At the r2SCAN+rVV10 level, the reaction O-SiH2(SiH3)* + NH3 → O-SiH2(NH2)* + SiH4 (co-reactant's ligand exchange; following O-H* + Si3H8 → O-SiH2(SiH3)* + SiH4; the grafted Si is bonded to one O of the surface) on (101) surface of α-cristobalite SiO₂ with 4.9 Q³ silanols per nm² (1.63 nm² cell) shows a H-Si distance at the transition state (a bond that the reaction forms) of 2.55 Å, a Si-N distance at the transition state (a bond that the reaction forms) of 1.85 Å, a N-H distance at the transition state (a bond that the reaction breaks) of 1.04 Å and a Si-Si distance at the transition state (a bond that the reaction breaks) of 3.16 Å.